Computed values

formula	system	method	remark	result
β-Si3N4	substitutional Zr on the Si site (Zr_Si), charge state 0	r2SCAN meta-GGA	-	net Bader charge of one nitrogen atom located 3.4 Å from the centre of the defect -2.31 e; net Bader charge of one silicon atom located 3.7 Å from the centre of the defect 3.08 e
α-cristobalite SiO2(101) slab with single (Q3) silanols at a coverage of 4.9 nm⁻²	N atom (in C12H30HfN3; bonded to 2 C and Hf; one of 3 alike) of the adsorbed product of the step O-H* + Hf(NEt2)4 → O-Hf(NEt2)3* + HNEt2, adsorbed at a surface density of 0.61 × 10¹⁴ per cm²	r2SCAN on r2SCAN+rVV10 geometries	the product may have lower forms	atoms-in-molecules (AIM) charge on N in the ground state -1.29 e; QTAIM charge of N in the presence of the core hole, including the hole's charge -1.20 e; Bader electrons gained by the adsorbate upon core-hole creation (overestimates the charge transfer) 0.12; range (max − min) of N 1s shifts over like atoms in the initial-state approximation 0.31 eV
wurtzite GaN	Sn-vacancy pair (Sn_Ga–Va_Ga), charge -2, atom: N with 3 Ga at 1.84 to 1.85 Å, 2.1 Å from the defect	r2SCAN meta-GGA	-	QTAIM atomic charge of N in the ground state -1.58 e; Bader charge difference Δq of N (defective minus pristine crystal) 0.03 e